## CrCo(001) (Pmma), 17.2 Å thick
r2SCAN results
surface energy: 3.2 J/m²

## RuRh₅Al₆ (Immm), germanium atom occupying an aluminum lattice site (next to 6 Rh and 2 Ru), substituted fraction x = 1/12
r²SCAN+SOC results
remark: doubtful
substitution energy: 1.7 eV

## In₄Al₄As₃Sb₅ (Cm), neutral native indium interstitial, 32 atoms/cell
r2SCAN results
largest shift of a host atom: 0.296 Å

## K₃PtH₅ (P4/mbm), iron atom occupying a platinum lattice site, substituted fraction x = 1/4
r2SCAN results
net spin moment of the cell: 2 μB
largest spin moment on one atom: 2.022 μB